DFT results

* layered hexagonal AlN (P63/mmc), (11-20) surface, 6.6 Å film: DFT-PBE CBM depth below vacuum 2.84 eV [experiment: AlN (wurtzite, P63mc): electron affinity 1.9 eV (298 K)]
* SnSiO4 (Cmmm), neutral missing Sn atom, 24-atom supercell, elemental reference states: DFT-r2SCAN formation energy E_f 9.85 eV
* HfZrN2 (001) (I41/amd), thickness t = 9.0 Å: DFT-PBE electronic DOS in a window of about ±0.2 eV centered on the Fermi energy 0.381 states/eV per atom
* NbSe2 (P63/mmc), 2D slab, 4 layers thick: rev-vdW-DF2 electronic DOS in a window of about ±0.2 eV centered on the Fermi energy 0.686 states/eV per atom
* Na2PS3 (C2/m), Ca substituting for Na (site 2 of 2), 1 in 12: DFT-r2SCAN length of lattice vector a 6.729 Å, unit-cell parameter b 11.25 Å, c 7.585 Å, ⟨d_NN⟩ (dopant site, 6-fold coordination) 2.849 Å, ΔV/V (per-atom volumes) 0.957 %
* A15 V3Si (Pm-3n), Mn dopant on a vanadium site, 1 out of 24: r²SCAN+rVV10 (remark: doubtful: it includes the strain energy of another functional's geometry) ΔE_sub -0.04 eV
* BiSbTe3 (P21/m), 2D slab, layer number N = 1: PBE+D3(BJ) VBM depth below vacuum 5.11 eV
* Hf2TiCN2 (P3m1), Cl substituting for C, 1 in 4: DFT-r2SCAN length of lattice vector a 3.212 Å, c 7.778 Å, ⟨d_NN⟩ (dopant site, 6-fold coordination) 2.457 Å, ΔV/V (per-atom volumes) 3.494 %